[PBEsol on rescaled r2SCAN geometries] Cu (Fm-3m), cleavage through a sheet of Li on Cu sites in the (100) plane, 3.92 Li per nm² or 1 per 4 primitive cells of the plane, neutral cell, cut between atomic planes 1.79 Å apart (remark: the same calculation in r2SCAN missed its lab check): change in relaxed ideal work of fracture per Li atom (energy at the new surface minus that in the bulk, negative if embrittling) = -0.64 eV, change in relaxed work of separation ΔW_sep/W_sep,0 relative to the pure crystal = -11.1 %